Simulation summary

Formula  Symmetry  Case  Method  Result
polar orthorhombic HfO2  Pca21, orthorhombic  strontium substituting for hafnium adjacent to nitrogen substituting for oxygen (Sr(Hf)–N(O)), charge -1, at a 3-fold site of O, C1 symmetry  r²SCAN  bond length r(N–O) in the defect centre 1.552 Å; net μ_spin 0 Bohr magnetons
cubic Sc2O3  -  nitrogen substituting for oxygen adjacent to magnesium substituting for scandium (N(O)–Mg(Sc)), charge 0, C1 symmetry  PBEsol at r²SCAN's lattice  bond length r(N–O) in the defect centre 1.533 Å; mean separation of the defect's magnesium atom from 2 neighbouring oxygen atoms 2.021 Å
bixbyite In2O3  -  nitrogen substituting for oxygen adjacent to aluminum substituting for indium (N(O)–Al(In)), charge +2, C1 symmetry  r²SCAN  bond length r(N–O) in the defect centre 1.382 Å; mean separation of the defect's aluminum atom from 2 neighbouring oxygen atoms 1.860 Å; net μ_spin 1 Bohr magnetons
hafnium zirconium oxide (HfZrO4)  Pc, monoclinic  scandium substituting for hafnium adjacent to nitrogen substituting for oxygen (Sc(Hf)–N(O)), polar orthorhombic phase, Hf and Zr in alternate (001) planes, charge 0, at a 3-fold site of O, C1 symmetry  PBEsol at r²SCAN's lattice  bond length r(N–O) in the defect centre 1.494 Å
baddeleyite (ZrO2)  -  nitrogen substituting for oxygen adjacent to magnesium substituting for zirconium (N(O)–Mg(Zr)), charge 0, at a 3-fold site of O, C1 symmetry  RPBE at r²SCAN's lattice  bond length r(N–O) in the defect centre 1.380 Å